| crystal | theory | remark | result |
|---|---|---|---|
| gas-phase reaction Hf(SiMe3)(NMe2)3 → Hf(NMe2)3 + SiMe3 | ωB97M-V//PBE0-D3(BJ) | not checked against measurements | bond dissociation enthalpy at 298 K 293.5 kJ/mol; Gibbs energy of reaction at 298 K and 1 bar 237 kJ/mol; Gibbs energy of reaction at 500 K and 1 bar 197 kJ/mol; Gibbs energy of reaction at 700 K and 1 bar 157 kJ/mol |
| the gas-phase reaction Al(NHtBu)3 → Al(NHtBu)2 + NHtBu | ωB97M-V//PBE0-D3(BJ) | not checked against measurements | bond dissociation enthalpy at 298 K 424.5 kJ/mol; Gibbs energy of reaction at 298 K and 1 bar 360 kJ/mol; Gibbs energy of reaction at 500 K and 1 bar 314 kJ/mol; Gibbs energy of reaction at 700 K and 1 bar 268 kJ/mol |
| the gas-phase reaction GaMe2(NHMe) → GaMe2 + NHMe | CCSD(T)//PBE0-D3(BJ) | not checked against measurements | bond dissociation enthalpy at 298 K 369.0 kJ/mol |
| gas-phase reaction InH3(C2H4) → InH3 + C2H4 | r2SCAN-D4//PBE0-D3(BJ) | this method missed its lab check | bond dissociation enthalpy at 298 K 37.6 kJ/mol |
| gas-phase reaction PH2(nPr) → PH2 + nPr | r2SCAN-D4//PBE0-D3(BJ) | - | bond dissociation enthalpy at 298 K 266.6 kJ/mol |
| gas-phase reaction AlBr3(SMe2) → AlBr3 + Me2S | ωB97M(2)//PBE0-D3(BJ) | this method missed its lab check | bond dissociation enthalpy at 298 K 120.4 kJ/mol |
| gas-phase reaction SiMe3F → SiMe3 + F | r2SCAN-D4//PBE0-D3(BJ) | - | bond dissociation enthalpy at 298 K 651.3 kJ/mol |
| gas-phase reaction Sr(EtCp)2 → Sr(EtCp) + EtCp | ωB97M-V//PBE0-D3(BJ) | not checked against measurements | bond dissociation enthalpy at 298 K 378.2 kJ/mol; Gibbs energy of reaction at 298 K and 1 bar 322 kJ/mol; Gibbs energy of reaction at 500 K and 1 bar 280 kJ/mol; Gibbs energy of reaction at 700 K and 1 bar 238 kJ/mol |
| gas-phase reaction SnMe2(OMe)2 → SnMe(OMe)2 + Me | r2SCAN-D4//PBE0-D3(BJ) | - | bond dissociation enthalpy at 298 K 251.5 kJ/mol |
| gas-phase reaction Mo(NEt2)5 → Mo(NEt2)4 + NEt2 | PBE0-D3(BJ) | not checked against measurements | bond dissociation enthalpy at 298 K 81.2 kJ/mol; reaction entropy at 298 K and 1 bar 241 J/(mol K) |
| the gas-phase reaction SbH2F → SbH2 + F | r2SCAN-D4//PBE0-D3(BJ) | - | bond dissociation enthalpy at 298 K 421.3 kJ/mol |
| gas-phase reaction NbCl5(NHMe2) → NbCl5 + HNMe2 | r2SCAN-D4//PBE0-D3(BJ) | not checked against measurements | bond dissociation enthalpy at 298 K 110.3 kJ/mol |
| gas-phase reaction PH2Ph → PH2 + Ph | CCSD(T)//PBE0-D3(BJ) | not checked against measurements; a structure keeps a stray imaginary mode | bond dissociation enthalpy at 298 K 341.2 kJ/mol |
| gas-phase reaction MoO2(NEt2)2 → MoO2(NEt2) + NEt2 | ωB97M(2)//PBE0-D3(BJ) | not checked against measurements | bond dissociation enthalpy at 298 K 333.1 kJ/mol |
| gas-phase reaction InI → In + I | PBE0-D3(BJ) | not checked against measurements; spin-orbit coupling is treated only roughly | bond dissociation enthalpy at 298 K 309.9 kJ/mol; reaction entropy at 298 K and 1 bar 87 J/(mol K) |
| gas-phase reaction SnCl3(OAc) → SnCl3 + OAc | ωB97M(2)//PBE0-D3(BJ) | not checked against measurements | bond dissociation enthalpy at 298 K 364.9 kJ/mol |